Simulation summary

| Crystal | Symmetry | Theory | Remark | CBM effective mass [m₀] |
|---|---|---|---|---|
| CdCu$_{2}$SiSTe$_{3}$ | Cm | PBEsol | doubtful | 0.08 |